Task: estimate the r²SCAN result for NbOF (space group P4/mmm).
Answer: volume 15.2 Å³/atom

Task: estimate the r²SCAN result for the (01-1) surface of Fe$_5$Mn$_2$ (space group P-1).
Answer: surface energy 2.31 J/m2

Task: estimate the GW (G₀W₀@r2SCAN) result for SrCdGa4O8 (space group Imm2).
Answer: calculated band gap 4.67 eV

Q: What does r²SCAN give for LiSn (space group R-3m)?
A: The density is 4.32 g/cm³, the energy above competing phases is 75 meV/atom, the cohesive energy is 2.67 eV/atom and the states at Fermi level is 0.12 per eV per atom.

Q: What does r2SCAN+rVV10 give for CrTeI (space group P2$_1$/m)?
A: The largest atomic moment is 3.22 μB, the magnetisation is 0.00 T and the lead of parallel spins over the best other order is -5 meV per magnetic atom.

Task: estimate the PBEsol+DMFT at 600 K with a fixed double counting, paramagnetic result for Hf3Co2Pd13Sn2 (space group C2/m) (double counting: fixed, bands: pbesol, kelvin: 600).
Answer: paramagnet's gap by DMFT 0.0 eV, mass enhancement by DMFT 1.89, electronic heat capacity coefficient γ by DMFT, per formula unit 49.4 mJ/(mol K²), paramagnet's largest lasting local moment along one axis by DMFT 0.83 μB and largest instantaneous local moment along one axis by DMFT 1.59 μB

Q: What does r²SCAN give for ZrVZn (space group P4mm)?
A: The formation energy is -0.18 eV/atom.

Q: What does r²SCAN give for Zr$_3$Fe$_3$Mn$_2$Y$_4$Sr$_4$O$_{24}$ (space group P2$_1$/c)?
A: The bulk modulus is 174 GPa.

Task: estimate the HSE result for MnS (space group I4/m).
Answer: calculated band gap 3.42 eV

Task: estimate the r²SCAN result for CoNb (space group Pnma).
Answer: density 8.79 g/cm³, cohesive energy 5.64 eV/atom and states at Fermi level 0.44 per eV per atom

Task: estimate the r²SCAN result for Al$_2$RhFe (space group P4/mmm).
Answer: density 6.90 g/cm³, energy above competing phases 40 meV/atom, cohesive energy 4.99 eV/atom and states at Fermi level 0.49 per eV per atom

Q: What does r²SCAN give for Zr$_2$GeO$_6$ (space group P-1)?
A: The density is 5.95 g/cm³, the energy above competing phases is 22 meV/atom and the cohesive energy is 6.68 eV/atom.

Q: What does r²SCAN give for NbGe$_2$ (space group Fddd) (spin polarization neglected)?
A: The volume is 16.3 Å³/atom.

Task: estimate the r2SCAN+U result for MnMgO$_3$ (space group R-3).
Answer: formation energy -2.39 eV/atom

Task: estimate the r²SCAN result for Cu2ScAlO4 (space group Pbcn).
Answer: density 4.86 g/cm³, energy above competing phases 46 meV/atom and cohesive energy 5.75 eV/atom

Q: What does r²SCAN give for PtPd$_2$Co$_2$Fe (space group Cmmm)?
A: The shear modulus is 80 GPa and the Young's modulus is 210 GPa.

Task: estimate the HSE result for chalcopyrite NaPN$_2$ (space group I-42d).
Answer: calculated band gap 6.16 eV

Q: What does r²SCAN give for Hf$_5$Mg$_3$B$_8$ (space group P-3m1)?
A: The formation energy is -0.79 eV/atom.

Task: estimate the r2SCAN+U result for Cu$_8$Ca$_3$O$_{11}$ (space group P2/m).
Answer: formation energy -1.45 eV/atom

Task: estimate the r2SCAN+rVV10 result for the (100) surface of Zn$_3$TeSe$_2$ (space group I-4m2).
Answer: surface energy 0.49 J/m2

Task: estimate the r²SCAN result for HfRhAg$_3$O$_5$ (space group Cc).
Answer: calculated band gap 1.35 eV

Q: What does r2SCAN+U give for Mo$_2$Ac$_2$O$_7$ (space group I4$_1$/a)?
A: The volume is 14.4 Å³/atom.

Task: estimate the r²SCAN result for SnIn$_2$Ti (space group Pbam).
Answer: volume 22.5 Å³/atom

Q: What does r2SCAN, harmonic give for K2Cd4MnO4(ClO4)(OH)8 (space group P1)?
A: The lowest optical phonon at Γ (negative if imaginary) by r2SCAN is 31 cm⁻¹, the highest phonon at Γ without the LO shift by r2SCAN is 3805 cm⁻¹, the lowest phonon among the waves that double the cell (negative if imaginary) by r2SCAN is 16 cm⁻¹, the most imaginary phonon (negative, or 0 if there is none) by r2SCAN is 0 cm⁻¹, the top of the phonon spectrum by r2SCAN is 3806 cm⁻¹ and the mean phonon frequency by r2SCAN is 661 cm⁻¹.